| Formula | Case | Functional | Remark | Result |
|---|---|---|---|---|
| gas-phase reaction SiCl(CH3)3 + Si(NH2)4 → Si(CH3)3(NH2) + SiCl(NH2)3 | second reactant: a molecular model of an amino group; surface modeled: silicon nitride | ωB97X-D3(BJ) | - | entropy of the singlet transition state for step 2 of 2 relative to the separated reactants at 298 K and 1 bar -171.1 J/(mol K); vibrational zero-point term in H(TS) − H(separated reactants) for elementary step 2 of 2 along the singlet route 9.4 kJ mol⁻¹ |
| neutral Ga atom interacting with a neutral Bi atom in vacuum | lowest electronic state found, spin-unrestricted | scalar-relativistic PBE0 | unlike r2SCAN's | number of unpaired electrons (n_α − n_β) at r = 0.4 Å 2; number of unpaired electrons (n_α − n_β) at r = 0.45 Å 2; number of unpaired electrons (n_α − n_β) at r = 0.5 Å 2 |